Relaxed structures from a DFT study of these cases:
- Mo(CO)6 adsorbed on bare TiC(100)
- the reaction Mo(CO)6 → Mo(CO)5* + CO* on bare TiC(100)

They can include metastable forms and reference structures, such as a clean host or a free molecule. Learned potentials proposed many of the starting structures, and made any amorphous part.

A slab (C58MoO6Ti52), relaxed in r2SCAN+rVV10 with the first 52 atoms held:
117
Lattice="11.0156 0 0 0 11.0156 0 0 0 27.5" pbc="T T F"
C 0 0 6
Ti 2.118 0.424 6
C 4.237 0.847 6
Ti 6.355 1.271 6
C 8.474 1.695 6
Ti 10.592 2.118 6
C 1.695 2.542 6
Ti 3.813 2.966 6
C 5.932 3.389 6
Ti 8.05 3.813 6
C 10.168 4.237 6
Ti 1.271 4.66 6
C 3.389 5.084 6
Ti 5.508 5.508 6
C 7.626 5.932 6
Ti 9.745 6.355 6
C 0.847 6.779 6
Ti 2.966 7.203 6
C 5.084 7.626 6
Ti 7.203 8.05 6
C 9.321 8.474 6
Ti 0.424 8.897 6
C 2.542 9.321 6
Ti 4.66 9.745 6
C 6.779 10.168 6
Ti 8.897 10.592 6
Ti 0 0 8.16
C 2.118 0.424 8.16
Ti 4.237 0.847 8.16
C 6.355 1.271 8.16
Ti 8.474 1.695 8.16
C 10.592 2.118 8.16
Ti 1.695 2.542 8.16
C 3.813 2.966 8.16
Ti 5.932 3.389 8.16
C 8.05 3.813 8.16
Ti 10.168 4.237 8.16
C 1.271 4.66 8.16
Ti 3.389 5.084 8.16
C 5.508 5.508 8.16
Ti 7.626 5.932 8.16
C 9.745 6.355 8.16
Ti 0.847 6.779 8.16
C 2.966 7.203 8.16
Ti 5.084 7.626 8.16
C 7.203 8.05 8.16
Ti 9.321 8.474 8.16
C 0.424 8.897 8.16
Ti 2.542 9.321 8.16
C 4.66 9.745 8.16
Ti 6.779 10.168 8.16
C 8.897 10.592 8.16
Ti 2.975 7.208 10.245
Ti 2.118 0.431 10.293
C 4.235 0.856 10.316
Ti 6.354 1.278 10.283
C 8.469 1.7 10.304
Ti 10.587 2.125 10.281
C 1.696 2.537 10.317
Ti 3.817 2.955 10.282
C 5.933 3.385 10.308
Ti 8.05 3.807 10.283
C 10.167 4.228 10.311
Ti 1.275 4.658 10.299
C 3.388 5.099 10.346
Ti 5.505 5.518 10.313
C 7.633 5.934 10.319
Ti 9.734 6.362 10.308
C 5.07 7.623 10.338
Ti 7.213 8.053 10.289
C 9.317 8.473 10.324
Ti 0.421 8.881 10.347
Ti 4.664 9.735 10.31
C 6.775 10.167 10.316
Ti 8.891 10.585 10.3
C 11.014 11.013 10.331
C 0.866 6.781 10.365
C 2.548 9.303 10.37
Ti 10.985 0.07 12.38
Ti 4.255 0.867 12.393
Ti 8.462 1.695 12.382
Ti 1.69 2.535 12.39
Ti 5.946 3.388 12.383
Ti 10.15 4.211 12.386
Ti 3.412 4.989 12.41
Ti 7.636 5.895 12.39
Ti 6.78 10.206 12.385
C 2.122 0.424 12.505
C 6.351 1.278 12.488
C 10.587 2.116 12.49
C 3.808 2.974 12.502
C 8.047 3.807 12.489
C 1.268 4.633 12.488
C 5.533 5.468 12.464
C 9.743 6.307 12.487
Ti 0.787 6.662 12.454
Ti 5.217 7.642 12.488
C 7.205 8.055 12.508
Ti 9.236 8.483 12.521
C 0.405 8.939 12.528
Ti 2.592 9.43 12.454
C 4.667 9.78 12.493
C 8.863 10.634 12.458
C 2.932 7.171 13.039
C 0.142 8.578 13.886
C 3.695 7.306 14.196
O 9.98 8.756 14.405
O 4.873 7.412 14.56
Mo 1.773 7.7 15.113
C 0.782 5.899 15.28
C 2.597 9.565 15.39
O 0.199 4.97 15.613
O 3.001 10.561 15.789
C 2.935 6.943 16.606
C 0.588 8.356 16.635
O 3.563 6.495 17.447
O 10.971 8.765 17.488

A slab (C58MoO6Ti52), relaxed in r2SCAN+rVV10 with the first 52 atoms held:
117
Lattice="11.0156 0 0 0 11.0156 0 0 0 27.5" pbc="T T F"
C 0 0 6
Ti 2.118 0.424 6
C 4.237 0.847 6
Ti 6.355 1.271 6
C 8.474 1.695 6
Ti 10.592 2.118 6
C 1.695 2.542 6
Ti 3.813 2.966 6
C 5.932 3.389 6
Ti 8.05 3.813 6
C 10.168 4.237 6
Ti 1.271 4.66 6
C 3.389 5.084 6
Ti 5.508 5.508 6
C 7.626 5.932 6
Ti 9.745 6.355 6
C 0.847 6.779 6
Ti 2.966 7.203 6
C 5.084 7.626 6
Ti 7.203 8.05 6
C 9.321 8.474 6
Ti 0.424 8.897 6
C 2.542 9.321 6
Ti 4.66 9.745 6
C 6.779 10.168 6
Ti 8.897 10.592 6
Ti 0 0 8.16
C 2.118 0.424 8.16
Ti 4.237 0.847 8.16
C 6.355 1.271 8.16
Ti 8.474 1.695 8.16
C 10.592 2.118 8.16
Ti 1.695 2.542 8.16
C 3.813 2.966 8.16
Ti 5.932 3.389 8.16
C 8.05 3.813 8.16
Ti 10.168 4.237 8.16
C 1.271 4.66 8.16
Ti 3.389 5.084 8.16
C 5.508 5.508 8.16
Ti 7.626 5.932 8.16
C 9.745 6.355 8.16
Ti 0.847 6.779 8.16
C 2.966 7.203 8.16
Ti 5.084 7.626 8.16
C 7.203 8.05 8.16
Ti 9.321 8.474 8.16
C 0.424 8.897 8.16
Ti 2.542 9.321 8.16
C 4.66 9.745 8.16
Ti 6.779 10.168 8.16
C 8.897 10.592 8.16
Ti 10.585 2.124 10.243
Ti 8.904 10.587 10.242
Ti 2.125 0.428 10.297
C 4.237 0.847 10.32
Ti 6.349 1.266 10.297
C 1.681 2.539 10.346
Ti 3.822 2.971 10.279
C 5.921 3.39 10.315
Ti 8.055 3.821 10.305
C 10.168 4.226 10.335
Ti 1.264 4.658 10.306
C 3.392 5.085 10.308
Ti 5.501 5.509 10.28
C 7.625 5.927 10.316
Ti 9.745 6.355 10.279
C 0.849 6.784 10.316
Ti 2.972 7.202 10.28
C 5.082 7.625 10.308
Ti 7.21 8.053 10.306
C 9.321 8.484 10.335
Ti 0.419 8.889 10.305
C 2.553 9.32 10.315
Ti 4.652 9.74 10.279
C 6.793 10.172 10.347
C 10.998 0.015 10.385
C 8.491 1.68 10.386
Ti 4.237 0.848 12.389
Ti 1.795 2.57 12.406
Ti 5.897 3.416 12.386
Ti 3.39 5.099 12.38
Ti 7.58 5.929 12.38
Ti 0.894 6.781 12.38
Ti 5.084 7.611 12.38
Ti 2.577 9.294 12.386
Ti 6.678 10.141 12.407
C 2.133 0.41 12.505
C 6.341 1.285 12.505
Ti 8.324 1.777 12.46
C 3.799 2.962 12.502
C 8.011 3.815 12.497
Ti 10.153 4.378 12.459
C 1.3 4.678 12.47
C 5.502 5.511 12.491
C 9.745 6.355 12.507
C 2.972 7.2 12.491
C 7.174 8.033 12.47
Ti 9.337 8.332 12.458
C 0.463 8.895 12.497
C 4.675 9.748 12.502
Ti 0.15 10.933 12.46
C 10.633 2.067 13.041
C 8.857 10.644 13.045
C 10.468 2.851 14.12
C 9.02 9.858 14.121
O 10.362 3.968 14.614
O 9.125 8.742 14.616
Mo 9.752 0.847 15.047
C 8.015 1.927 15.312
C 0.472 10.78 15.302
O 7.109 2.488 15.726
O 1.379 10.215 15.714
C 10.551 1.917 16.533
C 8.967 10.79 16.542
O 0.004 2.502 17.396
O 8.509 10.205 17.409

A slab (C58MoO6Ti52), relaxed in r2SCAN+rVV10 with the first 52 atoms held:
117
Lattice="11.0156 0 0 0 11.0156 0 0 0 27.5" pbc="T T F"
C 0 0 6
Ti 2.118 0.424 6
C 4.237 0.847 6
Ti 6.355 1.271 6
C 8.474 1.695 6
Ti 10.592 2.118 6
C 1.695 2.542 6
Ti 3.813 2.966 6
C 5.932 3.389 6
Ti 8.05 3.813 6
C 10.168 4.237 6
Ti 1.271 4.66 6
C 3.389 5.084 6
Ti 5.508 5.508 6
C 7.626 5.932 6
Ti 9.745 6.355 6
C 0.847 6.779 6
Ti 2.966 7.203 6
C 5.084 7.626 6
Ti 7.203 8.05 6
C 9.321 8.474 6
Ti 0.424 8.897 6
C 2.542 9.321 6
Ti 4.66 9.745 6
C 6.779 10.168 6
Ti 8.897 10.592 6
Ti 0 0 8.16
C 2.118 0.424 8.16
Ti 4.237 0.847 8.16
C 6.355 1.271 8.16
Ti 8.474 1.695 8.16
C 10.592 2.118 8.16
Ti 1.695 2.542 8.16
C 3.813 2.966 8.16
Ti 5.932 3.389 8.16
C 8.05 3.813 8.16
Ti 10.168 4.237 8.16
C 1.271 4.66 8.16
Ti 3.389 5.084 8.16
C 5.508 5.508 8.16
Ti 7.626 5.932 8.16
C 9.745 6.355 8.16
Ti 0.847 6.779 8.16
C 2.966 7.203 8.16
Ti 5.084 7.626 8.16
C 7.203 8.05 8.16
Ti 9.321 8.474 8.16
C 0.424 8.897 8.16
Ti 2.542 9.321 8.16
C 4.66 9.745 8.16
Ti 6.779 10.168 8.16
C 8.897 10.592 8.16
C 0 0.001 10.319
Ti 2.118 0.424 10.297
C 4.237 0.847 10.319
Ti 6.356 1.267 10.3
C 8.474 1.693 10.319
Ti 10.592 2.118 10.296
C 1.695 2.542 10.319
Ti 3.813 2.966 10.296
C 5.931 3.39 10.318
Ti 8.049 3.817 10.3
C 10.168 4.237 10.32
Ti 1.272 4.661 10.297
C 3.389 5.084 10.319
Ti 5.511 5.508 10.3
C 7.626 5.931 10.324
Ti 9.741 6.354 10.3
C 0.848 6.779 10.319
Ti 2.965 7.202 10.296
C 5.085 7.626 10.32
Ti 7.202 8.05 10.305
C 9.32 8.473 10.319
Ti 0.425 8.898 10.296
C 2.542 9.321 10.319
Ti 4.664 9.746 10.301
C 6.779 10.169 10.324
Ti 8.893 10.592 10.3
Ti -0.001 0 12.397
Ti 4.234 0.849 12.396
Ti 8.475 1.699 12.394
Ti 1.695 2.542 12.398
Ti 5.93 3.385 12.394
Ti 10.171 4.235 12.396
Ti 3.39 5.084 12.397
Ti 7.626 5.929 12.429
Ti 0.847 6.779 12.397
Ti 5.08 7.625 12.393
Ti 9.326 8.474 12.389
Ti 2.542 9.321 12.398
Ti 6.778 10.17 12.429
C 2.118 0.424 12.502
C 6.353 1.279 12.496
C 10.593 2.119 12.502
C 3.812 2.965 12.501
C 8.052 3.805 12.496
C 1.271 4.66 12.503
C 5.502 5.507 12.502
C 9.751 6.357 12.505
C 2.966 7.203 12.502
C 7.202 8.05 12.508
C 0.424 8.897 12.498
C 4.655 9.744 12.501
C 8.904 10.592 12.505
O 7.65 5.874 15.01
O 6.778 10.227 15
C 7.818 6.718 15.767
C 7.256 9.517 15.762
O 0.019 8.822 16.034
C 9.974 8.61 16.391
Mo 8.078 8.229 17.111
C 6.209 7.851 17.877
O 5.172 7.639 18.302
C 8.895 6.899 18.459
C 8.315 9.773 18.458
O 9.346 6.16 19.2
O 8.445 10.628 19.2

A slab (C58MoO6Ti52), relaxed in r2SCAN+rVV10 with the first 52 atoms held:
117
Lattice="11.0156 0 0 0 11.0156 0 0 0 27.5" pbc="T T F"
C 0 0 6
Ti 2.118 0.424 6
C 4.237 0.847 6
Ti 6.355 1.271 6
C 8.474 1.695 6
Ti 10.592 2.118 6
C 1.695 2.542 6
Ti 3.813 2.966 6
C 5.932 3.389 6
Ti 8.05 3.813 6
C 10.168 4.237 6
Ti 1.271 4.66 6
C 3.389 5.084 6
Ti 5.508 5.508 6
C 7.626 5.932 6
Ti 9.745 6.355 6
C 0.847 6.779 6
Ti 2.966 7.203 6
C 5.084 7.626 6
Ti 7.203 8.05 6
C 9.321 8.474 6
Ti 0.424 8.897 6
C 2.542 9.321 6
Ti 4.66 9.745 6
C 6.779 10.168 6
Ti 8.897 10.592 6
Ti 0 0 8.16
C 2.118 0.424 8.16
Ti 4.237 0.847 8.16
C 6.355 1.271 8.16
Ti 8.474 1.695 8.16
C 10.592 2.118 8.16
Ti 1.695 2.542 8.16
C 3.813 2.966 8.16
Ti 5.932 3.389 8.16
C 8.05 3.813 8.16
Ti 10.168 4.237 8.16
C 1.271 4.66 8.16
Ti 3.389 5.084 8.16
C 5.508 5.508 8.16
Ti 7.626 5.932 8.16
C 9.745 6.355 8.16
Ti 0.847 6.779 8.16
C 2.966 7.203 8.16
Ti 5.084 7.626 8.16
C 7.203 8.05 8.16
Ti 9.321 8.474 8.16
C 0.424 8.897 8.16
Ti 2.542 9.321 8.16
C 4.66 9.745 8.16
Ti 6.779 10.168 8.16
C 8.897 10.592 8.16
Ti 0.415 8.898 10.244
Ti 2.104 0.424 10.346
C 4.235 0.849 10.329
Ti 6.362 1.276 10.28
C 8.467 1.697 10.313
Ti 10.599 2.131 10.308
C 1.693 2.55 10.326
Ti 3.806 2.973 10.299
C 5.937 3.393 10.303
Ti 8.046 3.812 10.283
C 10.173 4.226 10.316
Ti 1.276 4.643 10.286
C 3.39 5.086 10.313
Ti 5.513 5.509 10.284
C 7.624 5.93 10.311
Ti 9.745 6.365 10.314
C 0.844 6.793 10.35
Ti 2.963 7.202 10.303
C 5.09 7.627 10.316
Ti 7.197 8.047 10.286
C 9.335 8.474 10.338
Ti 4.667 9.743 10.293
C 6.775 10.166 10.318
Ti 8.895 10.581 10.309
C 2.52 9.314 10.361
C 0.001 10.999 10.373
Ti 4.308 0.876 12.375
Ti 8.451 1.711 12.387
Ti 5.931 3.398 12.381
Ti 10.143 4.236 12.391
Ti 3.422 5.085 12.383
Ti 7.618 5.904 12.384
Ti 0.866 6.684 12.413
Ti 5.103 7.61 12.393
Ti 6.767 10.178 12.391
Ti 10.907 0.072 12.458
C 2.161 0.445 12.499
C 6.352 1.278 12.488
C 10.555 2.114 12.497
Ti 1.71 2.624 12.529
C 3.853 3.003 12.456
C 8.044 3.816 12.489
C 1.278 4.675 12.516
C 5.513 5.511 12.487
C 9.737 6.307 12.461
C 2.981 7.191 12.49
C 7.19 8.047 12.496
Ti 9.185 8.435 12.48
Ti 2.644 9.264 12.456
C 4.665 9.739 12.5
C 8.866 10.611 12.496
C 0.462 8.893 13.038
C 1.905 0.662 13.885
C 10.72 8.694 14.181
O 2.041 1.841 14.408
O 9.614 8.301 14.564
Mo 1.223 9.943 15.116
C 2.992 8.892 15.203
C 10.587 0.09 15.506
O 3.942 8.348 15.555
O 9.736 0.757 15.873
C 2.023 0.054 16.609
C 0.724 8.6 16.557
O 2.455 0.701 17.44
O 0.436 7.862 17.38

A slab (C58MoO6Ti52), relaxed in r2SCAN+rVV10 with the first 52 atoms held:
117
Lattice="11.0156 0 0 0 11.0156 0 0 0 27.5" pbc="T T F"
C 0 0 6
Ti 2.118 0.424 6
C 4.237 0.847 6
Ti 6.355 1.271 6
C 8.474 1.695 6
Ti 10.592 2.118 6
C 1.695 2.542 6
Ti 3.813 2.966 6
C 5.932 3.389 6
Ti 8.05 3.813 6
C 10.168 4.237 6
Ti 1.271 4.66 6
C 3.389 5.084 6
Ti 5.508 5.508 6
C 7.626 5.932 6
Ti 9.745 6.355 6
C 0.847 6.779 6
Ti 2.966 7.203 6
C 5.084 7.626 6
Ti 7.203 8.05 6
C 9.321 8.474 6
Ti 0.424 8.897 6
C 2.542 9.321 6
Ti 4.66 9.745 6
C 6.779 10.168 6
Ti 8.897 10.592 6
Ti 0 0 8.16
C 2.118 0.424 8.16
Ti 4.237 0.847 8.16
C 6.355 1.271 8.16
Ti 8.474 1.695 8.16
C 10.592 2.118 8.16
Ti 1.695 2.542 8.16
C 3.813 2.966 8.16
Ti 5.932 3.389 8.16
C 8.05 3.813 8.16
Ti 10.168 4.237 8.16
C 1.271 4.66 8.16
Ti 3.389 5.084 8.16
C 5.508 5.508 8.16
Ti 7.626 5.932 8.16
C 9.745 6.355 8.16
Ti 0.847 6.779 8.16
C 2.966 7.203 8.16
Ti 5.084 7.626 8.16
C 7.203 8.05 8.16
Ti 9.321 8.474 8.16
C 0.424 8.897 8.16
Ti 2.542 9.321 8.16
C 4.66 9.745 8.16
Ti 6.779 10.168 8.16
C 8.897 10.592 8.16
Ti 2.112 0.419 10.305
C 4.237 0.847 10.313
Ti 6.352 1.267 10.294
C 8.471 1.698 10.308
Ti 10.591 2.124 10.29
C 1.695 2.544 10.313
Ti 3.815 2.965 10.29
C 5.933 3.391 10.311
Ti 8.046 3.817 10.291
C 10.172 4.235 10.312
Ti 1.275 4.658 10.29
C 3.391 5.08 10.31
Ti 5.518 5.506 10.293
C 7.624 5.93 10.317
Ti 9.75 6.364 10.327
C 0.848 6.789 10.327
Ti 2.957 7.197 10.309
C 5.093 7.626 10.31
Ti 7.199 8.052 10.307
C 9.329 8.477 10.35
Ti 0.41 8.883 10.329
C 2.53 9.318 10.34
Ti 4.671 9.748 10.293
C 6.772 10.169 10.317
Ti 8.893 10.588 10.315
C -0.001 11.008 10.341
Ti 10.999 0.074 12.434
Ti 4.234 0.858 12.39
Ti 8.463 1.708 12.378
Ti 1.705 2.548 12.391
Ti 5.934 3.386 12.392
Ti 10.159 4.228 12.385
Ti 3.416 5.075 12.386
Ti 7.627 5.919 12.43
Ti 5.081 7.615 12.384
Ti 2.598 9.333 12.403
Ti 6.758 10.189 12.447
C 2.132 0.434 12.488
C 6.346 1.284 12.485
C 10.588 2.128 12.481
C 3.816 2.962 12.488
C 8.046 3.803 12.486
C 1.283 4.642 12.499
C 5.507 5.499 12.491
C 9.723 6.303 12.465
Ti 0.887 6.678 12.508
C 3.016 7.184 12.459
C 7.19 8.045 12.48
Ti 9.239 8.485 12.49
C 4.647 9.744 12.491
C 8.882 10.633 12.466
C 0.409 8.926 12.679
C 0.071 8.314 13.953
O 0.847 7.364 14.396
O 6.893 10.14 14.786
O 7.872 6.035 15.013
C 7.905 9.589 14.996
O 0.067 0.326 15.061
C 8.518 6.948 15.307
C 10.521 10.413 15.459
Mo 9.518 8.678 15.682
C 10.983 7.74 16.878
C 8.631 9.041 17.456
O 0.673 7.248 17.619
O 8.114 9.286 18.448

A slab (C58MoO6Ti52), relaxed in r2SCAN+rVV10 with the first 52 atoms held:
117
Lattice="11.0156 0 0 0 11.0156 0 0 0 27.5" pbc="T T F"
C 0 0 6
Ti 2.118 0.424 6
C 4.237 0.847 6
Ti 6.355 1.271 6
C 8.474 1.695 6
Ti 10.592 2.118 6
C 1.695 2.542 6
Ti 3.813 2.966 6
C 5.932 3.389 6
Ti 8.05 3.813 6
C 10.168 4.237 6
Ti 1.271 4.66 6
C 3.389 5.084 6
Ti 5.508 5.508 6
C 7.626 5.932 6
Ti 9.745 6.355 6
C 0.847 6.779 6
Ti 2.966 7.203 6
C 5.084 7.626 6
Ti 7.203 8.05 6
C 9.321 8.474 6
Ti 0.424 8.897 6
C 2.542 9.321 6
Ti 4.66 9.745 6
C 6.779 10.168 6
Ti 8.897 10.592 6
Ti 0 0 8.16
C 2.118 0.424 8.16
Ti 4.237 0.847 8.16
C 6.355 1.271 8.16
Ti 8.474 1.695 8.16
C 10.592 2.118 8.16
Ti 1.695 2.542 8.16
C 3.813 2.966 8.16
Ti 5.932 3.389 8.16
C 8.05 3.813 8.16
Ti 10.168 4.237 8.16
C 1.271 4.66 8.16
Ti 3.389 5.084 8.16
C 5.508 5.508 8.16
Ti 7.626 5.932 8.16
C 9.745 6.355 8.16
Ti 0.847 6.779 8.16
C 2.966 7.203 8.16
Ti 5.084 7.626 8.16
C 7.203 8.05 8.16
Ti 9.321 8.474 8.16
C 0.424 8.897 8.16
Ti 2.542 9.321 8.16
C 4.66 9.745 8.16
Ti 6.779 10.168 8.16
C 8.897 10.592 8.16
Ti 0.433 8.899 10.215
Ti 2.115 0.424 10.327
C 4.24 0.852 10.327
Ti 6.358 1.277 10.288
C 8.469 1.693 10.315
Ti 10.586 2.126 10.285
C 1.694 2.544 10.331
Ti 3.816 2.963 10.289
C 5.931 3.39 10.315
Ti 8.043 3.811 10.286
C 10.164 4.228 10.317
Ti 1.27 4.642 10.285
C 3.386 5.088 10.335
Ti 5.504 5.508 10.296
C 7.627 5.928 10.32
Ti 9.738 6.352 10.3
Ti 2.943 7.218 10.319
C 5.087 7.629 10.336
Ti 7.198 8.046 10.282
C 2.529 9.316 10.321
Ti 4.679 9.751 10.282
C 6.783 10.17 10.315
Ti 8.898 10.589 10.301
C 0.006 10.998 10.341
C 0.843 6.785 10.352
C 9.34 8.473 10.355
Ti 10.946 0.106 12.417
Ti 4.271 0.886 12.407
Ti 8.451 1.705 12.388
Ti 1.7 2.548 12.416
Ti 5.937 3.392 12.394
Ti 10.138 4.205 12.39
Ti 3.413 5.031 12.387
Ti 7.624 5.906 12.391
Ti 0.795 6.608 12.42
Ti 5.15 7.617 12.396
Ti 9.225 8.456 12.412
Ti 2.737 9.401 12.41
Ti 6.785 10.187 12.389
C 2.128 0.444 12.492
C 6.359 1.276 12.498
C 10.572 2.113 12.48
C 3.819 2.973 12.505
C 8.042 3.809 12.498
C 1.258 4.646 12.504
C 5.513 5.507 12.502
C 9.74 6.334 12.514
C 7.229 8.048 12.507
C 4.713 9.749 12.502
C 8.899 10.589 12.499
C 2.931 7.2 12.633
O 0.409 8.883 12.813
C 2.177 7.758 13.891
C 1.308 8.986 13.914
Mo 1.757 10.978 14.753
C 10.8 0.443 15.03
C 2.6 7.333 15.099
C 3.688 10.578 15.276
C 2.118 1.863 15.385
O 9.814 0.766 15.531
O 2.279 2.92 15.811
O 4.691 10.358 15.79
O 2.941 6.917 16.114
C 1.472 10.321 16.627
O 1.31 9.921 17.69

A slab (C58MoO6Ti52), relaxed in r2SCAN+rVV10 with the first 52 atoms held:
117
Lattice="11.0156 0 0 0 11.0156 0 0 0 27.5" pbc="T T F"
C 0 0 6
Ti 2.118 0.424 6
C 4.237 0.847 6
Ti 6.355 1.271 6
C 8.474 1.695 6
Ti 10.592 2.118 6
C 1.695 2.542 6
Ti 3.813 2.966 6
C 5.932 3.389 6
Ti 8.05 3.813 6
C 10.168 4.237 6
Ti 1.271 4.66 6
C 3.389 5.084 6
Ti 5.508 5.508 6
C 7.626 5.932 6
Ti 9.745 6.355 6
C 0.847 6.779 6
Ti 2.966 7.203 6
C 5.084 7.626 6
Ti 7.203 8.05 6
C 9.321 8.474 6
Ti 0.424 8.897 6
C 2.542 9.321 6
Ti 4.66 9.745 6
C 6.779 10.168 6
Ti 8.897 10.592 6
Ti 0 0 8.16
C 2.118 0.424 8.16
Ti 4.237 0.847 8.16
C 6.355 1.271 8.16
Ti 8.474 1.695 8.16
C 10.592 2.118 8.16
Ti 1.695 2.542 8.16
C 3.813 2.966 8.16
Ti 5.932 3.389 8.16
C 8.05 3.813 8.16
Ti 10.168 4.237 8.16
C 1.271 4.66 8.16
Ti 3.389 5.084 8.16
C 5.508 5.508 8.16
Ti 7.626 5.932 8.16
C 9.745 6.355 8.16
Ti 0.847 6.779 8.16
C 2.966 7.203 8.16
Ti 5.084 7.626 8.16
C 7.203 8.05 8.16
Ti 9.321 8.474 8.16
C 0.424 8.897 8.16
Ti 2.542 9.321 8.16
C 4.66 9.745 8.16
Ti 6.779 10.168 8.16
C 8.897 10.592 8.16
Ti 10.594 2.136 10.249
Ti 2.123 0.418 10.334
C 4.236 0.849 10.333
Ti 6.347 1.272 10.282
Ti 3.816 2.974 10.284
C 5.917 3.394 10.307
Ti 8.053 3.83 10.294
C 10.169 4.226 10.334
Ti 1.262 4.66 10.307
C 3.39 5.087 10.311
Ti 5.502 5.51 10.278
C 7.625 5.929 10.313
Ti 9.746 6.346 10.276
C 0.852 6.78 10.319
Ti 2.971 7.204 10.282
C 5.084 7.621 10.31
Ti 7.204 8.046 10.289
C 9.318 8.474 10.331
Ti 0.443 8.88 10.3
C 2.554 9.319 10.323
Ti 4.643 9.73 10.291
C 6.793 10.167 10.334
Ti 8.897 10.591 10.268
C 11.007 0.013 10.368
C 8.484 1.694 10.369
C 1.674 2.541 10.369
Ti 4.292 0.866 12.384
Ti 8.334 1.805 12.407
Ti 5.902 3.426 12.377
Ti 3.398 5.105 12.383
Ti 7.593 5.936 12.381
Ti 0.869 6.776 12.385
Ti 5.1 7.603 12.381
Ti 9.334 8.366 12.387
Ti 6.684 10.124 12.387
Ti 0.073 10.913 12.409
C 2.151 0.42 12.538
C 6.349 1.288 12.497
Ti 1.775 2.636 12.459
C 3.804 2.971 12.495
C 8.003 3.816 12.467
Ti 10.143 4.365 12.491
C 1.295 4.684 12.49
C 5.505 5.51 12.489
C 9.74 6.365 12.5
C 2.977 7.192 12.508
C 7.196 8.033 12.49
C 0.407 8.874 12.477
Ti 2.608 9.224 12.52
C 4.709 9.728 12.464
C 8.88 10.577 12.719
C 10.597 2.094 13.068
C 1.851 11.002 13.898
C 9.11 10.829 13.973
C 10.446 2.862 14.227
O 2.526 10.02 14.407
O 10.073 4 14.561
O 9.305 0.096 15.125
Mo 0.438 1.188 15.093
C 2.087 2.173 15.407
O 3.048 2.737 15.721
C 1.02 10.907 16.569
C 10.758 2.259 16.689
O 1.352 10.206 17.402
O 10.435 2.914 17.563
